## (010)-oriented BaInTaO$_5$ surface [#15], thickness t = 9.7 Å
HSE12s results
CBM depth below vacuum: 3.7 eV

## Ga$_4$SbAs$_3$ [#38]
r2SCAN meta-GGA results
average distance from Sb to its 4 nearest neighbors: 2.603 Å

## Nb12Al3Sn [Pmmm], neutral Nb vacancy (site 3 of 5), 32-atom cell, from the pure elements
HSE06 hybrid DFT results
remark: doubtful: it includes the strain energy of another functional's geometry
formation energy E$_f$: 2.6 eV

## (110)-oriented Rh$_2$Cu$_5$ surface [#15], thickness t = 8.3 Å
r2SCAN meta-GGA results
electronic density of states near the Fermi level (within about 0.2 eV): 1.018 states/eV per atom